rev-vdW-DF2 predicts that a single Rh-for-Ti substitution in the top atomic plane of the Si/Ti-terminated C54-TiSi2(131) slab (axis convention a < b < c) (remark: this method missed its lab check on pure metals) has an E_sub (Rh replacing Ti, solid Rh and Ti as references) of -0.88 eV and an E_seg (vs. equivalent site 4.6 Å deep, negative when this site is preferred) of -1.29 eV.